Compound & Symmetry & Case & Method & Remark & Result \\
\hline
step c-[CH(O)CH$_2$CH$_2$CHCHCH](ad) → chd(ad) + O(ad) on the (0001) facet of Ru & - & chd: 1,3-cyclohexadiene & harmonic transition-state theory on r2SCAN+rVV10//rev-vdW-DF2 & the same calculation in rev-vdW-DF2 missed its lab check on barriers & log10 k$_f$(200 °C) in s⁻¹ 6.4; log10 k$_f$(300 °C) in s⁻¹ 7.7; log10 k$_f$(400 °C) in s⁻¹ 8.6; base-10 logarithm of the per-site reverse rate constant in s⁻¹ at 300 °C and unit coverages -1.8 \\
clean W(110) & - & MoCl5 adsorbed on a full inhibitor layer of pyridine (bound by pyridine → C5H4N* + ½ H2; 4.7 per nm²), 1.48 nm² periodic slab model & transition-state theory on optB88-vdW//r2SCAN+rVV10 & not checked against measurements; each molecule is taken to wait as the bound ion; the adsorbed precursor is ionized, so this holds only at about one per cell; with estimated vibrations & activation energy for molecular desorption from the Arrhenius equation at 400 °C 1.91 eV; lg(k$_{des}$/s⁻¹), molecular desorption, T = 250 °C -1.6; lg(k$_{des}$/s⁻¹), molecular desorption, T = 400 °C 2.6; lg(k$_{des}$/s⁻¹), molecular desorption, T = 550 °C 5.2 \\
C on O's site with added H near the interface of amorphous SiO2 on amorphous InGaZnO4 (model 2) & - & 1.7 Å into the amorphous SiO2 from interface 1 & DFT-r2SCAN & one site in one model; this method missed its lab check & relaxed C-H bond length, charge +1 1.099 angstrom; harmonic-approximation C-H stretch wavenumber ν̃ at q = +1 2986 cm^-1; fundamental C-H stretch frequency (anharmonic), charge state +1 2860 cm^-1; C-D stretch frequency in the harmonic approximation, charge state +1 2192 cm^-1; anharmonic C–D stretching-mode wavenumber (q = +1) 2124 cm^-1 \\
a single Cu adatom on Si(110), with one H on each top Si atom & - & unreacted with the surface & rev-vdW-DF2 & the same calculation in r2SCAN+rVV10 missed its lab check & adsorption energy relative to the isolated gas-phase atom (positive = exothermic) 1.34 eV \\
adsorbed silver cluster of 3 atoms on clean NiAl(110) & - & energetically best mounded or standing shape & r2SCAN+rVV10 & - & minimum intra-cluster Ag-Ag bond length 2.66 angstrom; distance to the nearest surface Ni atom 2.59 angstrom; net atomic charge summed over the cluster, Bader method -0.40 e; total Hirshfeld spin moment of the cluster 0.0 μB; E$_{adh}$ (vs. isolated cluster at its as-adsorbed geometry, positive if bound) 4.87 eV \\
AlN (wurtzite), Mg content 6.25% and Mo content 2.08% of cation sites & - & no applied stress, one SQS realization with cell contents Al$_{44}$Mg$_3$MoN$_{48}$, uniformly poled (one domain) & r2SCAN+rVV10 & - & clamped-ion piezoelectric coefficient e33 -0.43 C m⁻²; internal-strain term of e33 2.09 C m⁻²; unrelaxed-ion elastic constant C33 453 GPa \\
tetragonal (P42/nmc) Hf0.5Zr0.5O2 with Al on 6.25% of the cation sites and Ta on 6.25% of the cation sites & - & clamped to the polar phase's (001) plane at -2% biaxial strain, in its own lowest orientation, one quasi-random Hf14Zr14Al2Ta2O64 cell & r2SCAN+rVV10 & not checked against measurements; the tetragonal cell is distorted, and is tetragonal only on average & min(a$_{pc}$, b$_{pc}$, c$_{pc}$) 4.898 angstrom; length of the middle pseudocubic axis 5.147 angstrom; longest edge of the pseudocubic cell 5.258 angstrom \\
α-quartz silica & P3$_2$21, trigonal & magnesium–nitrogen defect pair (Mg$_\text{Si}$–N$_\text{O}$), charge -1, spin 1, about C1 symmetry, nucleus: O with 2 Si at 1.60 to 1.62 Å, 2.71 Å from the atom with the most spin & r2SCAN on HSE06 geometries & in a test radical the isotropic part was over 25% off the all-electron value & ¹⁷O Fermi contact term -4.62 MHz; oxygen-17 anisotropic hyperfine constant b, defined by A∥ = a + 2b -1.37 MHz \\